DFT results

formula & system & functional & remark & surface reaction barrier starting from the adsorbed state [eV] & transition-state energy relative to the separated reactants [eV] \\
\hline
methyl-terminated amorphous SiO₂ with residual OH (2.8 Si-CH₃ and 1.4 OH per nm²), a model of SiOCH & reaction O-H* + Ru(cymene)(chd) → O-Ru(cymene)(chd·H)* (Ru(cymene)(chd) = (1,3-cyclohexadiene)(p-cymene)ruthenium), 1.45 nm² cell & r2SCAN+rVV10 & this method missed its lab check on barriers; a lower path may exist; one patch of a glass that a learned potential made; the slab may have a lower form & 0.94 & 0.00 \\